DFT results

orthorhombic ordered RbI0.25Br0.75 [#65] was studied in r2SCAN+rVV10, where its formation energy from the elements equals -1.91 eV/atom.
Within DFT-HSE06, SrCoRuO6 [P312] is found to have a largest sphere-integrated Ru moment magnitude of 0.60 Bohr magnetons.
Within r2SCAN shifted to the HSE06 gap, La2SiO4(CN2) [P21/c] is found to have a direct absorption onset at α = 1 μm⁻¹ of 5.70 eV, a theoretical E_onset − Eg of 0.18 eV, a direct absorption onset at α = 10 μm⁻¹ of 5.82 eV, a direct absorption coefficient at 589 nm of 0.00 per μm and a maximum theoretical PV efficiency for a 0.5-micrometer-thick absorber (direct absorption only) of 0.0 %.
155Gd Mössbauer spectroscopy of tetragonal PuGd3B24 [#123] was studied in DFT-r2SCAN, where its average isomer shift relative to the SmPd3 source equals 0.91 mm/s.
orthorhombic Fr4HBr3 [#65] was studied in r2SCAN+rVV10, where its formation energy from the elements equals -1.49 eV/atom.
Within DFT-r2SCAN, SrPdZn2Al [Imm2] is found to have an ωp of 5.36 eV, an rms Fermi velocity ⟨v_F²⟩^(1/2) of 6.71 ×10⁵ m/s, a product of electrical resistivity ρ and carrier mean free path λ of 12.8 ×10⁻¹⁶ Ω m², a minimum plasma frequency of 3.93 eV, a largest principal plasma frequency of 6.39 eV and a ρ × λ (best axis) of 9.14 ×10⁻¹⁶ Ω m².
trigonal GaPbLiF6 [#149] was studied in DFT-r2SCAN, where its principal component of the electric field gradient at the gallium site equals 0.26 ×10²¹ V/m², its Ga-site field-gradient asymmetry parameter equals 0.00, its magnitude of the Ga quadrupole coupling constant equals 1.08 MHz, its highest pure quadrupole resonance frequency of gallium equals 0.541 MHz, its principal component of the electric field gradient at the fluorine site equals 8.35 ×10²¹ V/m² and its F-site field-gradient asymmetry parameter equals 0.37.
tetragonal CuIr4Ca2Ge3 [#115] was studied in DFT-r2SCAN, where its shear modulus G equals 49.8 GPa, its elastic modulus equals 135 GPa, its Poisson coefficient equals 0.35, its mass density equals 10.7 g/cm^3, its B equals 151 GPa and its elastic anisotropy index Aᵁ equals 0.17.
monoclinic ZrRb2Cl2F4 [#12] was studied in r2SCAN shifted to the HSE06 gap, where its refractive index n (λ → ∞) equals 1.56, its optical dielectric constant equals 2.43, its real refractive index (589 nm) equals 1.58, its long-wavelength refractive-index anisotropy equals 0.077, its optical anisotropy Δn (589 nm) equals 0.086 and its Abbe's number equals 53.
Within r2SCAN shifted to the HSE06 gap, orthorhombic TaZn2N3 [#36] is found to have a real part of the refractive index for E ∥ a at 589 nm of 2.59, a refractive index along the b axis at 589 nm of 2.51 and a refractive index at 589 nm for light polarized along c of 2.52.
La3ZrAs4 [Cmmm] was studied in r2SCAN+rVV10, where its shear modulus G equals 50.9 GPa, its elastic modulus equals 127 GPa, its Poisson coefficient equals 0.25, its mass density equals 6.30 g/cm^3, its B equals 83.4 GPa and its elastic anisotropy index Aᵁ equals 1.0.
tetragonal YLa2P2 [#127] was studied in r2SCAN+rVV10, where its principal component of the electric field gradient at the phosphorus site equals -0.36 ×10²¹ V/m² and its P-site field-gradient asymmetry parameter equals 0.05.